| compound | space group | method | result |
|---|---|---|---|
| Ba2BiCoO6 | I4/mmm | hybrid DFT (HSE06) | largest unsigned sphere-projected magnetic moment among cobalt sites 2.96 μ_B; largest unsigned sphere-projected magnetic moment among oxygen sites 0.16 μ_B |
| triclinic NaCo2(SO3)2(OH)·H2O | #2 | hybrid DFT (HSE06) | largest unsigned sphere-projected magnetic moment among cobalt sites 2.64 μ_B |
| InVCl4 | C2/c | hybrid DFT (HSE06) | largest unsigned sphere-projected magnetic moment among vanadium sites 1.75 μ_B |
| rhombohedral KCo2SbCl8 | #148 | hybrid DFT (HSE06) | largest unsigned sphere-projected magnetic moment among cobalt sites 2.56 μ_B |